First-principles data

clean copper (110) surface, reaction aniline → C6H6N* + H* (by C-H scission), A = 1.08 nm² per cell by r2SCAN+rVV10 => Bader charge of the reacting Cu atom at the transition state 0.17 e, Bader charge of the reacting C atom at the transition state -0.24 e, Bader charge of the reacting H atom at the transition state -0.09 e